{"formula": "Na2AuP", "sg": "Cmcm", "xc": "HSEsol", "net magnetic moment [μB per atom]": 0.00}
{"formula": "YCrRuB6", "sg": "Imm2", "case": "treated as non-magnetic", "xc": "r2SCAN meta-GGA", "shear modulus [GPa]": 154, "Young's modulus [GPa]": 381}